chalcopyrite CuInSe2(110) surface, 8.3 Å film; AM05 (remark: doubtful: it includes the strain energy of another functional's geometry); surface energy 0.39 J/m2
BiNbS2Se2 [Pm], sheet, 1 layer; PBE+D3(BJ); cleavage energy 0.41 J/m2
Td-TaIrTe4, freestanding sheet, 2 layers; PET-MAD-S 1.6+D3(BJ) (machine-learned potential); cleavage energy 0.45 J/m2
tetragonal Zr2GeSiO8 [#82]; MACE-MPA-0 (machine-learned potential); volume 10.6 Å³/atom
cubic Na5C3N6 [#229], H at the C position (HC), 1 in 6; r2SCAN (remark: doubtful: it includes the strain energy of another functional's geometry); substitution energy 7.27 eV
orthorhombic ZrTaW2Si8 [#21]; PBEsol; density 8.369 g/cm³; mean distance to the nearest neighbour 2.529 Å; lattice constant a 8.403 Å; lattice constant b 8.620 Å; lattice constant c 4.736 Å; mean distance from Zr to its 14 nearest neighbours 2.856 Å
orthorhombic WMo3C4 [#25], neutral Mo vacancy (VMo) (site 1 of 2), 32-atom cell; PBE; density of states within about 0.4 eV of the Fermi level 0.321 states/eV per atom
orthorhombic PtNiGeSi [#26]; MACE-MPA-0 (machine-learned potential); bulk modulus 151 GPa
Ge3Si2C [Imm2], (100) surface, 7.2 Å film; PBE+D3; work function 4.77 eV
WMoS2Se2, As substituting for Se (next to 1 Mo and 2 W) in a sheet, 1 in 12; r2SCAN; lattice constant a 3.257 Å; lattice constant b 5.642 Å; height between the outermost atoms 3.254 Å; mean distance from the doped site to its 3 nearest neighbours 2.551 Å; change in area per atom 0.480 %
orthorhombic MnSiO4 [#65], neutral O vacancy (VO) (next to 1 Mn and 2 Si), 36-atom cell; PBE; mean outward shift of the defect site's first shell of neighbours 0.186 Å; largest shift of a host atom 0.360 Å
ZnHgTe2 [R3m], (11-20) surface, 6.8 Å film; PBEsol+D3(BJ) (remark: doubtful: it includes the strain energy of another functional's geometry); surface energy 0.51 J/m2
2H beta-GaSe, freestanding sheet, 4 layers; MACE-MPA-0+D3(BJ) (machine-learned potential); cleavage energy 0.34 J/m2
tetragonal WGeSi [#107]; PBEsol; elastic constant C13 103.1 GPa; elastic constant C33 455.8 GPa; elastic constant C44 177.7 GPa
rhombohedral NaLiCl2(11-20) surface [#166], 7.5 Å film; PBE+D3(BJ); ionization energy 6.60 eV
HfPtS4 [P2/m], sheet, 1 layer; rev-vdW-DF2 (remark: doubtful: the cell's symmetry or starting geometry may have kept it from a lower structure); electron affinity 5.38 eV